Relaxed structures from a DFT study of these cases:
- a regular C-C bond with added NH near the interface of SiO2 on the polar faces of 4H-SiC (model 4)
- a regular C-C bond near the interface of SiO2 on the polar faces of 4H-SiC (model 4)

They can include metastable forms and reference structures, such as a clean host or a free molecule. Learned potentials proposed many of the starting structures, and made any amorphous part.

A periodic cell (C92H9NO62Si118, charge +1, net moment 1 μB), relaxed in r2SCAN:
282
Lattice="11.0972 0 0 -0.4268 11.089 0 -0.2095 -0.4619 25.8273" pbc="T T T"
C 8.884 4.121 0.64
C 10.21 9.216 0.551
C 1.643 0.394 0.704
C 9.736 1.124 0.713
C 6.712 1.918 0.683
C 0.761 3.33 0.705
C 7.175 9.965 0.681
C 4.179 10.667 0.735
C 3.768 2.575 0.823
C 5.921 4.716 0.805
C 2.946 5.534 0.773
C -0.045 6.279 0.757
C 8.045 7.032 0.785
C 5.07 7.737 0.819
C 2.181 8.561 0.757
Si 6.314 0.153 1.248
Si 0.35 1.609 1.337
Si 8.45 2.373 1.291
Si 2.478 3.817 1.348
Si 10.593 4.569 1.335
Si 1.679 6.788 1.296
Si 9.768 7.521 1.302
Si 0.803 9.748 1.302
Si 8.918 10.46 1.252
Si 3.347 0.842 1.367
Si 7.627 5.305 1.366
Si 4.644 6.007 1.355
Si 6.77 8.239 1.375
Si 5.444 3.057 1.509
Si 3.841 8.972 1.505
C 6.349 0.13 3.191
C 0.363 1.6 3.229
C 8.47 2.351 3.208
C 10.603 4.558 3.232
C 1.663 6.79 3.215
C 9.765 7.525 3.213
C 0.795 9.726 3.209
C 8.913 10.464 3.178
C 3.354 0.848 3.26
C 5.477 3.061 3.345
C 2.49 3.814 3.251
C 7.625 5.295 3.259
C 4.656 6.018 3.259
C 6.777 8.258 3.261
C 3.81 8.987 3.341
Si 9.75 1.106 3.833
Si -0.052 6.292 3.839
Si 10.184 9.24 3.839
Si 7.203 9.988 3.837
Si 1.642 0.364 3.857
Si 6.78 1.834 3.877
Si 3.759 2.574 3.902
Si 0.783 3.326 3.861
Si 8.904 4.062 3.866
Si 5.925 4.799 3.903
Si 2.933 5.542 3.856
Si 8.062 7.026 3.864
Si 5.086 7.744 3.904
Si 2.076 8.499 3.872
Si 4.229 10.728 3.884
C 9.751 1.107 5.739
C 2.931 5.543 5.75
C -0.057 6.284 5.738
C 10.183 9.243 5.737
C 7.202 9.988 5.742
C 1.644 0.367 5.751
C 6.779 1.839 5.772
C 3.775 2.578 5.781
C 0.787 3.322 5.752
C 8.906 4.057 5.76
C 5.926 4.799 5.783
C 8.056 7.021 5.756
C 5.075 7.755 5.779
C 2.072 8.502 5.758
C 4.223 10.726 5.77
Si 8.054 0.613 6.397
Si 5.071 1.353 6.404
Si 2.066 2.095 6.387
Si 10.184 2.826 6.39
Si 7.206 3.564 6.402
Si 4.21 4.306 6.386
Si 1.221 5.048 6.368
Si 9.335 5.785 6.376
Si 6.349 6.524 6.397
Si 3.358 7.267 6.381
Si 0.363 8.01 6.374
Si 8.476 8.752 6.372
Si 5.502 9.488 6.391
Si 2.507 10.229 6.379
Si 10.604 10.968 6.37
C -0.067 -0.115 8.269
C 8.05 0.617 8.306
C 5.072 1.348 8.308
C 2.071 2.103 8.282
C 10.188 2.825 8.306
C 7.208 3.566 8.308
C 4.215 4.299 8.277
C 1.224 5.048 8.262
C 9.329 5.783 8.274
C 6.337 6.524 8.286
C 3.359 7.266 8.273
C 0.362 8.011 8.275
C 8.469 8.751 8.271
C 5.502 9.488 8.293
C 2.509 10.231 8.274
Si 1.646 0.377 8.876
Si 9.752 1.1 8.932
Si 6.774 1.848 8.94
Si 3.784 2.576 8.898
Si 0.798 3.337 8.915
Si 8.919 4.064 8.928
Si 5.917 4.796 8.901
Si 2.936 5.532 8.873
Si -0.059 6.273 8.877
Si 8.041 7.02 8.88
Si 5.062 7.766 8.904
Si 2.08 8.502 8.881
Si 10.173 9.252 8.881
Si 7.205 9.984 8.927
Si 4.217 10.706 8.919
C 1.643 0.383 10.746
C 2.944 5.522 10.749
C 9.745 1.1 10.85
C 3.785 2.558 10.797
C 0.806 3.346 10.836
C 8.925 4.069 10.843
C 5.911 4.794 10.793
C -0.054 6.271 10.759
C 8.034 7.02 10.754
C 5.061 7.77 10.804
C 2.08 8.498 10.765
C 10.172 9.255 10.764
C 7.205 9.991 10.839
C 4.22 10.693 10.824
C 6.768 1.857 10.859
Si 1.662 6.757 11.341
Si 9.756 7.514 11.323
Si 0.793 9.745 11.343
Si 3.348 0.826 11.41
Si 0.369 1.605 11.41
Si 5.458 3.081 11.436
Si 2.543 3.802 11.409
Si 7.619 5.298 11.404
Si 4.633 6.043 11.384
Si 6.776 8.261 11.423
Si 6.342 0.124 11.479
Si 8.48 2.353 11.49
Si 10.631 4.586 11.493
Si 3.762 8.969 11.47
Si 8.911 10.452 11.508
C 9.748 7.5 13.143
C 1.682 6.719 13.187
C 0.791 9.752 13.187
C 3.29 0.612 13.265
C 0.358 1.615 13.276
C 2.676 3.754 13.338
C 7.603 5.3 13.292
C 4.623 6.053 13.264
C 6.788 8.26 13.32
C 6.33 0.134 13.391
C 8.451 2.372 13.421
C 5.325 3.113 13.38
C 10.668 4.603 13.517
C 3.743 8.923 13.457
C 8.918 10.425 13.55
Si 8.11 7.034 13.825
Si 1.588 0.335 13.879
C 3.911 3.099 13.945
Si 5.884 4.87 13.899
Si 2.939 5.577 13.883
Si -0.002 6.481 13.946
Si 5.109 7.716 13.934
Si 1.885 8.431 13.935
Si 10.321 9.083 13.949
Si 9.768 1.122 14.004
Si 6.731 1.867 14.028
Si 0.868 3.284 13.978
Si 8.875 4.122 14.035
Si 4.198 10.663 13.992
Si 7.141 9.951 14.069
N 3.798 2.738 15.203
C 0.371 8.009 15.164
O 8.43 6.99 15.438
O 1.434 0.396 15.527
O 5.702 4.942 15.528
O 2.823 5.507 15.512
O 10.023 1.26 15.64
O 0.939 2.988 15.623
O 5.381 7.523 15.555
O 4.252 10.638 15.635
O 6.887 1.946 15.658
H 2.911 2.84 15.686
O 8.606 4.362 15.656
O 6.775 9.865 15.696
H 4.606 2.528 15.776
Si 0.44 1.515 16.194
H 0.369 8.062 16.246
Si 8.471 5.762 16.504
Si 5.636 6.241 16.532
Si 5.461 10.189 16.634
Si 2.911 5.549 17.133
Si 6.74 1.839 17.271
O 7.064 6.044 17.322
O 9.81 5.755 17.39
O 1.457 6.132 17.545
O 4.326 6.296 17.49
O 6.274 0.344 17.581
O 5.497 2.831 17.582
O 0.563 1.46 17.775
O 4.882 9.181 17.781
O 3.216 4.125 17.854
O 8.023 2.049 18.233
Si -0.016 6.234 18.25
O -0.353 7.788 18.574
Si 4.461 3.446 18.67
O 10.48 10.399 19.152
Si 0.234 0.885 19.252
Si 4.577 9.633 19.329
O 3.935 -0.24 19.431
O 3.712 2.314 19.489
O 0.053 5.256 19.555
Si -0.025 8.971 19.631
O 5.405 4.326 19.661
O 10.125 1.809 19.825
Si 8.507 1.991 19.806
O 1.578 9.033 19.766
O 5.95 10.031 20.019
O 1.584 0.942 20.136
Si 3.203 0.976 20.198
O 2.248 6.491 20.231
O 4.02 8.389 20.208
O 7.925 3.4 20.398
Si 2.519 8.043 20.638
O 7.966 0.774 20.738
Si 1.089 5.471 20.768
Si 6.439 3.902 20.862
O 8.249 9.279 20.933
O 10.572 8.494 21.095
Si 7.069 10.357 21.096
O 1.822 4.169 21.398
O 5.796 2.599 21.564
O 8.567 6.752 21.718
O 3.658 1.078 21.756
Si 9.146 8.262 21.8
O 6.527 5.15 21.877
O 0.395 6.187 22.041
O 2.135 8.226 22.215
Si 4.578 2.165 22.516
O 6.559 10.088 22.611
Si 7.484 6.114 22.75
O 3.797 3.518 22.941
Si 2.454 4.38 22.9
Si 1.39 7.032 23.043
O 2.618 5.961 23.301
O 6.631 7.387 23.371
O 9.18 8.565 23.405
Si 6.246 8.954 23.735
O 5.214 1.545 23.876
O 8.233 5.181 23.885
O 4.638 9.041 23.942
O 7.657 2.554 24.04
O 2.967 -0.338 24.137
O 0.988 1.435 24.101
O 10.125 3.269 24.086
O 1.481 3.928 24.081
O -0.023 10.062 24.068
O 0.325 7.47 24.182
Si 10.369 8.685 24.514
Si 8.654 3.738 24.573
Si 1.468 0.008 24.674
Si 0.473 2.851 24.685
Si 6.277 2.28 24.857
Si 3.464 9.632 24.869
O 7.041 9.467 25.054
O 5.744 3.839 25.213
O 2.453 8.332 25.193
H 9.533 0.672 25.44
H 2.774 5.081 25.51
H -0.26 5.799 25.489
H 7.796 6.571 25.522
H 3.624 2.125 25.557
H 4.803 7.28 25.554

A periodic cell (C92H9NO62Si118), relaxed in r2SCAN:
282
Lattice="11.0972 0 0 -0.4268 11.089 0 -0.2095 -0.4619 25.8273" pbc="T T T"
C 8.888 4.118 0.643
C 10.215 9.212 0.552
C 1.648 0.391 0.706
C 9.741 1.12 0.715
C 6.716 1.915 0.684
C 0.765 3.327 0.707
C 7.179 9.962 0.681
C 4.183 10.663 0.737
C 3.772 2.572 0.825
C 5.924 4.713 0.807
C 2.949 5.531 0.774
C -0.041 6.276 0.757
C 8.048 7.029 0.787
C 5.074 7.734 0.822
C 2.185 8.558 0.76
Si 6.318 0.15 1.253
Si 0.354 1.605 1.341
Si 8.454 2.369 1.295
Si 10.597 4.566 1.339
Si 1.682 6.785 1.301
Si 9.772 7.518 1.306
Si 0.807 9.744 1.306
Si 8.922 10.457 1.255
Si 3.352 0.839 1.372
Si 2.482 3.814 1.352
Si 7.631 5.302 1.369
Si 4.647 6.004 1.359
Si 6.773 8.236 1.379
Si 5.448 3.054 1.512
Si 3.844 8.969 1.51
C 6.352 0.127 3.193
C 0.366 1.596 3.23
C 8.473 2.347 3.209
C 10.606 4.556 3.233
C 1.665 6.788 3.216
C 9.768 7.522 3.214
C 0.798 9.723 3.211
C 8.915 10.459 3.179
C 3.358 0.844 3.262
C 5.48 3.058 3.346
C 2.493 3.811 3.252
C 7.628 5.292 3.26
C 4.659 6.015 3.261
C 6.779 8.254 3.262
C 3.813 8.984 3.344
Si 9.753 1.102 3.837
Si -0.05 6.289 3.844
Si 10.187 9.237 3.845
Si 7.205 9.984 3.844
Si 1.645 0.36 3.862
Si 6.783 1.831 3.882
Si 3.762 2.571 3.907
Si 0.786 3.322 3.866
Si 8.907 4.06 3.87
Si 5.928 4.796 3.908
Si 2.935 5.54 3.861
Si 8.065 7.023 3.869
Si 5.088 7.741 3.911
Si 2.079 8.496 3.879
Si 4.232 10.724 3.891
C 9.753 1.101 5.738
C 2.932 5.54 5.749
C -0.056 6.281 5.738
C 10.185 9.241 5.739
C 7.202 9.983 5.744
C 1.647 0.363 5.751
C 6.782 1.835 5.771
C 3.777 2.575 5.781
C 0.788 3.318 5.751
C 8.907 4.054 5.758
C 5.928 4.797 5.782
C 8.057 7.018 5.758
C 5.076 7.752 5.784
C 2.074 8.5 5.761
C 4.225 10.722 5.773
Si 8.057 0.607 6.4
Si 5.072 1.349 6.411
Si 2.067 2.092 6.392
Si 10.183 2.822 6.393
Si 7.207 3.561 6.407
Si 4.212 4.305 6.389
Si 1.222 5.045 6.373
Si 9.336 5.781 6.382
Si 6.35 6.521 6.407
Si 3.359 7.263 6.39
Si 0.365 8.007 6.382
Si 8.478 8.748 6.38
Si 5.502 9.485 6.403
Si 2.509 10.227 6.389
Si 10.608 10.965 6.379
C -0.06 -0.118 8.274
C 8.053 0.609 8.299
C 5.072 1.345 8.306
C 2.071 2.101 8.279
C 10.184 2.82 8.298
C 7.207 3.562 8.305
C 4.215 4.3 8.27
C 1.222 5.044 8.26
C 9.329 5.779 8.274
C 6.337 6.521 8.291
C 3.358 7.262 8.278
C 0.364 8.008 8.276
C 8.473 8.747 8.275
C 5.498 9.485 8.303
C 2.51 10.228 8.28
Si 1.654 0.379 8.892
Si 9.752 1.095 8.935
Si 6.778 1.841 8.94
Si 3.785 2.58 8.899
Si 0.792 3.332 8.915
Si 8.916 4.059 8.931
Si 5.915 4.79 8.912
Si 2.934 5.526 8.883
Si -0.058 6.269 8.884
Si 8.042 7.014 8.891
Si 5.06 7.76 8.92
Si 2.081 8.498 8.893
Si 10.179 9.25 8.892
Si 7.207 9.977 8.934
Si 4.213 10.709 8.938
C 1.658 0.391 10.762
C 9.744 1.091 10.843
C 6.777 1.843 10.837
C 3.787 2.573 10.773
C 0.79 3.34 10.814
C 8.92 4.063 10.836
C 5.908 4.784 10.796
C 2.937 5.511 10.752
C -0.053 6.269 10.757
C 8.035 7.013 10.76
C 5.055 7.761 10.816
C 2.08 8.495 10.771
C 10.183 9.255 10.771
C 7.206 9.979 10.838
C 4.211 10.703 10.845
Si 9.759 7.512 11.329
Si 3.362 0.876 11.439
Si 0.363 1.605 11.411
Si 5.467 3.057 11.446
Si 2.521 3.786 11.421
Si 7.611 5.287 11.416
Si 4.624 6.024 11.403
Si 1.664 6.749 11.355
Si 6.773 8.251 11.432
Si 0.808 9.754 11.36
Si 6.35 0.119 11.481
Si 8.481 2.346 11.487
Si 10.623 4.583 11.491
Si 3.759 8.974 11.483
Si 8.911 10.444 11.513
C 9.753 7.509 13.146
C 1.699 6.698 13.195
C 0.845 9.8 13.203
C 0.343 1.609 13.27
C 2.627 3.673 13.329
C 7.574 5.277 13.296
C 4.605 6.029 13.276
C 6.78 8.244 13.325
C 6.348 0.122 13.383
C 3.394 1.019 13.353
C 8.462 2.361 13.413
C 5.317 3.015 13.361
C 10.648 4.609 13.498
C 3.737 8.973 13.46
C 8.917 10.413 13.54
C 3.78 2.601 13.836
Si 8.102 7.015 13.822
Si 1.661 0.417 13.87
Si 5.822 4.78 13.908
Si 2.936 5.471 13.89
Si 0.006 6.48 13.938
Si 5.09 7.71 13.94
Si 1.903 8.425 13.933
Si 10.349 9.103 13.943
Si 9.768 1.105 13.995
Si 6.734 1.862 14.009
Si 0.843 3.285 13.959
Si 8.863 4.117 14.027
Si 4.185 10.752 13.971
Si 7.137 9.938 14.065
C 0.382 8.014 15.157
N 3.8 2.725 15.262
O 8.433 6.982 15.434
O 1.464 0.445 15.521
O 5.725 4.944 15.534
O 2.798 5.52 15.519
O 10.014 1.2 15.636
O 6.916 1.928 15.646
O 0.838 3.014 15.612
O 5.366 7.528 15.56
O 4.249 10.673 15.62
H 4.425 2.069 15.705
H 2.886 2.631 15.68
O 8.613 4.355 15.655
O 6.769 9.872 15.697
Si 0.422 1.526 16.178
H 0.385 8.068 16.238
Si 8.464 5.754 16.499
Si 5.634 6.234 16.522
Si 5.451 10.214 16.619
Si 2.913 5.522 17.126
Si 6.753 1.853 17.253
O 7.065 6.054 17.325
O 9.801 5.752 17.396
O 4.327 6.277 17.488
O 6.24 0.369 17.578
O 5.585 2.893 17.638
O 1.46 6.122 17.561
O 0.54 1.46 17.764
O 4.872 9.194 17.763
O 3.204 4.128 17.905
O 8.062 2.002 18.209
Si -0.016 6.224 18.243
O -0.355 7.777 18.583
Si 4.481 3.46 18.667
Si 0.238 0.887 19.241
O 10.492 10.395 19.159
Si 4.582 9.623 19.314
O 3.935 -0.261 19.452
O 3.764 2.291 19.477
O 0.048 5.252 19.56
Si -0.018 8.964 19.629
O 5.372 4.35 19.709
O 10.13 1.798 19.843
Si 8.51 1.975 19.785
O 1.585 9.02 19.762
O 5.96 10.007 20.007
O 1.597 0.953 20.117
Si 3.215 0.978 20.188
O 2.256 6.478 20.239
O 4.03 8.374 20.195
O 7.91 3.384 20.368
Si 2.53 8.032 20.629
O 7.963 0.766 20.732
Si 1.09 5.463 20.762
Si 6.436 3.897 20.86
O 8.257 9.274 20.935
O -0.513 8.497 21.101
Si 7.071 10.349 21.086
O 1.82 4.161 21.402
O 5.809 2.597 21.584
O 8.583 6.75 21.726
O 3.653 1.085 21.756
Si 9.158 8.262 21.801
O 6.553 5.136 21.889
O 0.4 6.181 22.04
O 2.148 8.221 22.209
Si 4.579 2.164 22.517
O 6.559 10.078 22.604
Si 7.5 6.108 22.754
Si 2.454 4.377 22.9
O 3.797 3.515 22.95
Si 1.396 7.03 23.035
O 2.622 5.958 23.302
O 6.643 7.38 23.376
O 9.187 8.566 23.407
Si 6.253 8.949 23.733
O 5.211 1.542 23.882
O 8.251 5.18 23.895
O 4.645 9.034 23.946
O 7.658 2.553 24.044
O 2.974 -0.345 24.139
O 1.003 1.435 24.105
O 10.127 3.253 24.09
O 1.478 3.931 24.083
O -0.018 10.064 24.072
O 0.333 7.471 24.177
Si 10.376 8.684 24.515
Si 8.659 3.732 24.578
Si 1.477 0.006 24.677
Si 0.479 2.848 24.689
Si 6.277 2.277 24.858
Si 3.471 9.626 24.872
O 7.044 9.468 25.053
O 5.746 3.837 25.215
O 2.458 8.328 25.197
H 9.537 0.669 25.442
H 2.777 5.079 25.512
H -0.255 5.797 25.49
H 7.8 6.568 25.524
H 3.628 2.122 25.559
H 4.805 7.277 25.556

A periodic cell (C92H9NO62Si118, charge +2), relaxed in HSE06:
282
Lattice="11.0972 0 0 -0.4268 11.089 0 -0.2095 -0.4619 25.8273" pbc="T T T"
C 10.211 9.215 0.563
C 1.639 0.397 0.731
C 9.732 1.129 0.733
C 6.706 1.924 0.705
C 0.756 3.335 0.727
C 8.879 4.129 0.661
C 7.169 9.967 0.674
C 3.764 2.579 0.849
C 5.917 4.719 0.821
C 2.939 5.539 0.797
C -0.046 6.287 0.78
C 8.04 7.036 0.808
C 5.063 7.742 0.845
C 2.18 8.569 0.776
C 4.175 10.67 0.764
Si 6.312 0.156 1.261
Si 8.445 2.379 1.306
Si 1.676 6.797 1.319
Si 9.764 7.525 1.32
Si 0.798 9.75 1.32
Si 8.913 10.461 1.255
Si 3.343 0.846 1.389
Si 0.345 1.613 1.354
Si 2.473 3.822 1.367
Si 10.588 4.575 1.35
Si 7.62 5.31 1.387
Si 4.64 6.01 1.374
Si 6.765 8.246 1.389
Si 5.44 3.062 1.53
Si 3.836 8.977 1.531
C 6.345 0.135 3.205
C 0.357 1.604 3.247
C 8.464 2.357 3.222
C 10.597 4.564 3.249
C 1.658 6.797 3.235
C 9.758 7.53 3.23
C 0.789 9.73 3.228
C 8.904 10.465 3.187
C 3.349 0.853 3.282
C 2.485 3.819 3.27
C 7.618 5.3 3.278
C 4.651 6.023 3.279
C 6.77 8.264 3.278
C 5.471 3.067 3.367
C 3.804 8.992 3.367
Si 9.742 1.109 3.835
Si -0.058 6.298 3.847
Si 10.177 9.245 3.847
Si 7.196 9.993 3.846
Si 1.636 0.368 3.866
Si 6.775 1.839 3.885
Si 3.753 2.58 3.914
Si 0.776 3.33 3.869
Si 8.897 4.068 3.873
Si 5.92 4.805 3.916
Si 2.927 5.548 3.867
Si 8.055 7.031 3.874
Si 5.081 7.748 3.918
Si 2.07 8.505 3.887
Si 4.225 10.734 3.896
C 9.741 1.108 5.744
C -0.064 6.29 5.749
C 10.175 9.248 5.747
C 1.639 0.371 5.763
C 6.772 1.845 5.783
C 3.77 2.584 5.797
C 0.779 3.326 5.762
C 8.897 4.063 5.769
C 5.919 4.806 5.798
C 2.925 5.548 5.763
C 8.047 7.026 5.771
C 5.068 7.76 5.801
C 2.066 8.508 5.776
C 7.191 9.992 5.755
C 4.217 10.732 5.787
Si 8.045 0.617 6.397
Si 5.065 1.359 6.409
Si 2.059 2.101 6.386
Si 10.171 2.829 6.382
Si 7.198 3.57 6.405
Si 4.205 4.315 6.389
Si 1.213 5.054 6.367
Si 9.328 5.791 6.378
Si 6.341 6.529 6.409
Si 3.351 7.271 6.39
Si 0.356 8.015 6.378
Si 8.468 8.758 6.374
Si 5.492 9.494 6.402
Si 2.502 10.234 6.385
Si 10.596 10.973 6.367
C 11.023 -0.109 8.268
C 8.037 0.62 8.307
C 5.066 1.355 8.32
C 2.066 2.11 8.287
C 10.169 2.826 8.293
C 7.199 3.572 8.315
C 4.21 4.31 8.284
C 1.214 5.051 8.264
C 9.323 5.79 8.279
C 6.327 6.528 8.307
C 3.349 7.266 8.29
C 0.355 8.017 8.282
C 8.461 8.759 8.276
C 5.486 9.495 8.317
C 2.501 10.235 8.288
Si 1.636 0.382 8.86
Si 9.739 1.101 8.914
Si 6.77 1.856 8.938
Si 3.783 2.591 8.882
Si 0.773 3.338 8.883
Si 8.91 4.07 8.915
Si 5.911 4.797 8.91
Si 2.923 5.531 8.872
Si -0.063 6.28 8.872
Si 8.037 7.028 8.876
Si 5.05 7.769 8.915
Si 2.072 8.503 8.883
Si 10.166 9.259 8.873
Si 7.196 9.988 8.925
Si 4.201 10.719 8.928
C 1.631 0.391 10.741
C 9.727 1.094 10.828
C 3.781 2.583 10.791
C 0.761 3.34 10.792
C 8.918 4.076 10.831
C 5.906 4.789 10.823
C 2.928 5.51 10.768
C -0.053 6.28 10.757
C 8.032 7.032 10.75
C 5.044 7.773 10.822
C 2.075 8.499 10.775
C 10.17 9.266 10.759
C 7.192 9.993 10.838
C 6.769 1.864 10.865
C 4.194 10.721 10.874
Si 2.473 3.78 11.344
Si 9.758 7.525 11.307
Si 0.791 9.748 11.33
Si 3.312 0.879 11.358
Si 0.336 1.605 11.372
Si 7.626 5.314 11.392
Si 4.622 6.036 11.393
Si 1.659 6.757 11.354
Si 6.768 8.263 11.419
Si 6.349 0.136 11.478
Si 8.495 2.36 11.471
Si 5.468 3.072 11.463
Si 10.615 4.599 11.47
Si 3.749 8.983 11.482
Si 8.9 10.45 11.498
C 9.78 7.53 13.126
C 0.334 1.603 13.235
C 1.723 6.691 13.208
C 0.84 9.786 13.175
C 3.305 1.05 13.338
C 2.557 3.612 13.293
C 7.655 5.341 13.273
C 4.621 6.031 13.27
C 6.783 8.256 13.313
C 6.358 0.161 13.381
C 8.56 2.382 13.398
C 5.615 3.112 13.496
C 10.661 4.637 13.488
C 3.732 9.005 13.473
C 8.916 10.413 13.534
C 3.35 2.455 13.686
Si 1.564 0.375 13.842
Si 8.143 7.065 13.812
Si 5.971 4.923 13.891
Si 2.952 5.465 13.878
Si 0.016 6.501 13.933
Si 5.094 7.734 13.932
Si 1.904 8.434 13.935
Si 10.348 9.106 13.932
Si 9.797 1.09 13.988
Si 6.93 1.844 14.025
Si 0.753 3.265 13.954
Si 8.899 4.151 14.021
Si 4.21 10.77 13.982
Si 7.133 9.941 14.06
N 4.473 2.787 14.509
H 4.731 2.02 15.142
H 4.326 3.596 15.132
C 0.385 8.033 15.144
O 8.459 7.012 15.421
O 1.485 0.437 15.483
O 5.712 4.968 15.512
O 2.878 5.307 15.499
O 5.362 7.536 15.542
O 10.059 1.188 15.616
O 0.862 2.998 15.579
O 8.605 4.39 15.63
O 4.261 10.796 15.621
O 7.006 1.894 15.652
O 6.727 9.866 15.671
Si 0.458 1.519 16.182
H 0.383 8.085 16.225
Si 8.478 5.787 16.492
Si 5.627 6.266 16.525
Si 5.444 10.239 16.63
Si 2.914 5.477 17.125
Si 6.782 1.844 17.265
O 7.065 6.081 17.29
O 9.809 5.756 17.378
O 4.3 6.287 17.448
O 5.521 2.832 17.497
O 1.454 6.069 17.479
O 6.307 0.355 17.588
O 4.831 9.22 17.737
O 0.575 1.447 17.754
O 3.254 4.091 17.872
O 8.041 2.064 18.242
Si 0.001 6.211 18.231
O -0.306 7.77 18.538
Si 4.518 3.404 18.643
O 10.523 10.378 19.123
Si 0.259 0.865 19.237
Si 4.58 9.604 19.322
O 3.952 -0.274 19.48
O 3.794 2.259 19.457
O 0.067 5.236 19.531
O 5.476 4.277 19.621
Si -0.003 8.947 19.612
O 10.137 1.761 19.819
Si 8.523 1.967 19.817
O 1.595 9.006 19.756
O 5.979 9.956 19.981
O 1.614 0.949 20.106
Si 3.23 0.969 20.205
O 2.245 6.462 20.209
O 4.029 8.338 20.166
O 7.962 3.373 20.425
Si 2.53 8.009 20.62
O 7.942 0.748 20.714
Si 1.086 5.452 20.759
Si 6.474 3.888 20.862
O 8.27 9.287 20.945
O 10.571 8.469 21.061
Si 7.063 10.328 21.085
O 1.805 4.154 21.404
O 5.812 2.608 21.578
O 8.568 6.758 21.731
O 3.661 1.106 21.763
Si 9.159 8.259 21.801
O 6.546 5.154 21.853
O 0.389 6.18 22.019
O 2.148 8.196 22.193
Si 4.588 2.186 22.523
O 6.529 10.059 22.592
Si 7.48 6.116 22.752
O 3.806 3.54 22.927
Si 2.445 4.368 22.901
Si 1.382 7.018 23.023
O 2.596 5.946 23.301
O 6.624 7.383 23.376
O 9.204 8.566 23.402
Si 6.232 8.946 23.74
O 5.211 1.574 23.891
O 8.214 5.183 23.896
O 4.629 9.04 23.973
O 0.953 1.423 24.133
O 7.658 2.559 24.074
O 10.124 3.294 24.112
O 1.5 3.895 24.092
O -0.008 10.052 24.091
O 2.966 -0.331 24.171
O 0.335 7.463 24.173
Si 10.382 8.676 24.519
Si 8.649 3.75 24.591
Si 1.465 0.008 24.7
Si 0.466 2.85 24.704
Si 6.274 2.293 24.88
Si 3.458 9.633 24.899
O 7.025 9.458 25.061
O 5.743 3.845 25.25
O 2.445 8.342 25.235
H 9.532 0.683 25.461
H 2.761 5.086 25.534
H -0.256 5.813 25.513
H 7.792 6.566 25.545
H 3.625 2.127 25.584
H 4.79 7.29 25.581
